DFT results

Calculations on N diffusion along the coincidence interface of Cu(111) with N-terminated wurtzite AlN(000-1) (13:9 supercell match, relative rotation 13.9°, with the strain (-2.2% and -2.2%) applied to AlN) with GGA-PBEsol (remark: the same calculation in r2SCAN missed its lab check; an idealized interface; the cell's two interfaces act on each other across the thin layer) yield a migration barrier of the interstitial N (along [-101]) of 0.60 eV and a migration barrier of the interstitial N (along [1-21]) of 0.60 eV.
Calculations on N diffusion along the coincident-site Ir(111)/SiO2(0001) heterointerface (O-terminated α-quartz SiO2) (13:4 supercell match, relative rotation 13.9°, with the strain (-0.4% and -0.4%) applied to SiO2) with r²SCAN (remark: this method missed its lab check; an idealized interface; some host atoms leave their sites in the lowest form) yield a migration barrier of the interstitial N (along [-101]) of 1.74 eV and a migration barrier of the interstitial N (along [1-21]) of 1.74 eV.